Computed values

Ba3CaLa2N4 (space group Pm), at 3 GPa by GGA-PBEsol → density of states within about 0.2 eV of the Fermi energy 0.335 states/eV per atom